DFT results

We ran one-shot HSE06 on r2SCAN+rVV10 orbitals and geometries on a free-standing (111) film of 5 cation layers cut from polar orthorhombic (Pca21) ZrO2 (polar axis c, with 1 × (O added as a peroxide) on each face per 46 Å² cell) (remark: not checked against measurements; it may have no barrier to the lower form; only metastable) and found that its change in ionisation energy from the bare film (from the bulk band edge, mean of both faces) is -0.05 eV.
We ran r2SCAN+rVV10 on a slab model of the tetragonal Hf0.5Zr0.5O2 (110) surface (P42/nmc, free-standing, 6 cation layers) (indices in the a, b, c = 3.6, 3.6, 5.2 Å setting, Hf/Zr alternating plane by plane, after adsorption of 1 HF per side per 26 Å² cell) (remark: not checked against measurements; the bare film is only metastable; it may have no barrier to the lower form; sensitive to the arrangement of H; only metastable) and found that its change in ionisation energy from the bare film (from the bulk band edge, mean of both faces) is -0.04 eV.